Computed values

orthorhombic WPd4Ag intermetallic [Pmmm]
functional: r2SCAN
elastic constant (C11): 341 GPa
elastic constant (C12): 161 GPa
elastic constant (C13): 99.8 GPa
elastic constant (C22): 266 GPa
elastic constant (C23): 149 GPa
elastic constant (C33): 293 GPa

monoclinic lead oxide Pb2O3 [P2_1/c]
functional: r2SCAN
elastic constant (C11): 144 GPa
elastic constant (C12): 51.0 GPa
elastic constant (C13): 43.4 GPa
elastic constant (C22): 150 GPa
elastic constant (C23): 52.0 GPa
elastic constant (C33): 117 GPa

tetragonal lutetium manganese germanide LuMn2Ge2 [I4/mmm]
functional: r2SCAN
elastic constant (C11): 128 GPa
elastic constant (C12): 52.1 GPa
elastic constant (C13): 51.9 GPa
elastic constant (C33): 180 GPa
elastic constant (C44): 59.2 GPa
elastic constant (C66): 56.6 GPa

orthorhombic BaPtAuAl5 intermetallic [Imm2]
functional: r2SCAN
elastic constant (C44): 48.6 GPa
elastic constant (C55): 53.1 GPa
elastic constant (C66): 68.5 GPa